Crystal & System & Theory & Remark & Result \\
\hline
methylated amorphous SiO$_2$ with 2.8 × 10¹⁴ Si-CH$_3$/cm² and 1.4 × 10¹⁴ OH/cm² (SiOCH model) & CF3C2H4SH adsorbed, 1.45 nm² of surface per supercell & transition-state theory on optB88-vdW//r2SCAN+rVV10 & not checked against measurements; one patch of a glass that a learned potential made; the slab may have a lower form & Arrhenius activation energy of molecular desorption (250 °C) 0.79 eV; log10 of the rate constant of molecular desorption in s⁻¹ (150 °C) 7.9; log10 of the rate constant of molecular desorption in s⁻¹ (250 °C) 9.7; log10 of the rate constant of molecular desorption in s⁻¹ (350 °C) 10.9; log10 of the rate constant of molecular desorption in s⁻¹ (450 °C) 11.8 \\
amorphous Al$_2$O$_3$ with 7.2 OH/nm² & bis(ethylbenzene)molybdenum adsorbed on a full inhibitor layer of (dimethylamino)trimethylsilane (bound by SiMe3(NMe2) + H* → SiC3H9* + C2H7N; 2.7 per nm²), 1.11 nm² of surface per supercell & transition-state theory on rev-vdW-DF2//r2SCAN+rVV10 & not checked against measurements; crowded by its periodic images; one patch of a glass that a learned potential made; the slab has a lower form; with estimated vibrations & Arrhenius activation energy of molecular desorption (250 °C) 0.65 eV; log10 of the rate constant of molecular desorption in s⁻¹ (150 °C) 10.7; log10 of the rate constant of molecular desorption in s⁻¹ (250 °C) 12.2 \\
bare Ru(0001) & RuO4 adsorbed on a full inhibitor layer of 1,2,4-triazole (bound by triazole → C2H3N3*; 3.8 per nm²), less one molecule per cell,, 1.57 nm² cell & transition-state theory on optB88-vdW//r2SCAN+rVV10 & not checked against measurements; with estimated vibrations & Arrhenius activation energy of molecular desorption (250 °C) 3.62 eV; log10 of the rate constant of molecular desorption in s⁻¹ (150 °C) -25.4; log10 of the rate constant of molecular desorption in s⁻¹ (250 °C) -17.2; log10 of the rate constant of molecular desorption in s⁻¹ (350 °C) -11.6 \\
bare (111) face of copper & butyl(dimethylamino)dimethylsilane adsorbed, 1.48 nm² of surface per supercell & transition-state theory on optB88-vdW//r2SCAN+rVV10 & not checked against measurements & Arrhenius activation energy of molecular desorption (250 °C) 1.10 eV; log10 of the rate constant of molecular desorption in s⁻¹ (150 °C) 6.2; log10 of the rate constant of molecular desorption in s⁻¹ (250 °C) 8.8; log10 of the rate constant of molecular desorption in s⁻¹ (350 °C) 10.4; log10 of the rate constant of molecular desorption in s⁻¹ (450 °C) 11.6 \\
a-Si$_3$N$_4$ slab terminated by NH$_2$ (4.3 nm⁻²) and NH (4.3 nm⁻²) & RuO4 adsorbed on a full inhibitor layer of acetylacetone (enol) (bound by Hacac + NH2* → C5H7O2* + NH3; 3.4 per nm²), less one molecule per cell,, 1.16 nm² of surface per supercell & transition-state theory on rev-vdW-DF2//r2SCAN+rVV10 & not checked against measurements; one patch of a glass that a learned potential made; the slab has a lower form; with estimated vibrations & Arrhenius activation energy of molecular desorption (250 °C) 0.37 eV; log10 of the rate constant of molecular desorption in s⁻¹ (150 °C) 11.0; log10 of the rate constant of molecular desorption in s⁻¹ (250 °C) 11.9; log10 of the rate constant of molecular desorption in s⁻¹ (350 °C) 12.4 \\
TiN(111), with a full layer of O in the places of the next N, and H on one O in three & tricarbonyl(cycloheptatriene)molybdenum adsorbed, 0.93 nm² cell & transition-state theory on r2SCAN+rVV10 & not checked against measurements & Arrhenius activation energy of molecular desorption (250 °C) 0.88 eV; log10 of the prefactor of molecular desorption in s⁻¹ (250 °C) 18.3; log10 of the rate constant of molecular desorption in s⁻¹ (150 °C) 7.8; log10 of the rate constant of molecular desorption in s⁻¹ (250 °C) 9.8; log10 of the rate constant of molecular desorption in s⁻¹ (350 °C) 11.1; log10 of the rate constant of molecular desorption in s⁻¹ (450 °C) 12.1 \\
amorphous HfO$_2$ with 6.7 OH/nm² & (cyclopentadienyl)tris(dimethylamido)hafnium adsorbed on a full inhibitor layer of methanesulfonic acid (bound by MeSO3H + OH* → CH3SO3* + H2O; 4.2 per nm²), 1.19 nm² of surface per supercell & transition-state theory on ωB97M-V//r2SCAN+rVV10 & not checked against measurements; one patch of a glass that a learned potential made; with estimated vibrations & Arrhenius activation energy of molecular desorption (250 °C) 0.77 eV; log10 of the rate constant of molecular desorption in s⁻¹ (150 °C) 9.9; log10 of the rate constant of molecular desorption in s⁻¹ (250 °C) 11.6; log10 of the rate constant of molecular desorption in s⁻¹ (350 °C) 12.8 \\
bare (110) face of tungsten & tetrakis(tert-butoxo)hafnium adsorbed, 1.48 nm² of surface per supercell & transition-state theory on r2SCAN+rVV10 & - & Arrhenius activation energy of molecular desorption (250 °C) 3.45 eV; log10 of the prefactor of molecular desorption in s⁻¹ (250 °C) 24.3; log10 of the rate constant of molecular desorption in s⁻¹ (150 °C) -16.8; log10 of the rate constant of molecular desorption in s⁻¹ (250 °C) -8.9; log10 of the rate constant of molecular desorption in s⁻¹ (350 °C) -3.6; log10 of the rate constant of molecular desorption in s⁻¹ (450 °C) 0.2 \\